LAK with a full core hole on r2SCAN geometries run on amorphous indium gallium zinc oxide with an atomic ratio of In:Ga:Zn = 3:2:1, O atom (neighbours Ga at 1.89 Å (which has 4 O), Zn at 2.05 Å (5 O), Ga at 2.08 Å (5 O), In at 2.14 Å (5 O)), defect-free, quenched sample 5, 1 eV broadening, energy scale calibrated to ZnO's measured peak (remark: such values missed their lab check; a learned potential made the glass) finished: onset of the O K-edge absorption (where the cross-section reaches 0.25 Mb) = 532.67 eV, centroid of the O K-edge absorption (over 528 to 548 eV) = 538.48 eV, peak energy of the O K-edge absorption (1st of 2 peaks) = 534.7 eV, peak energy of the O K-edge absorption (2nd of 2 peaks) = 537.7 eV